| crystal | symmetry | theory | formation energy [eV atom⁻¹] |
|---|---|---|---|
| potassium copper zirconium sulfide (KCuZrS3) | Cmcm | r²SCAN | -1.5 |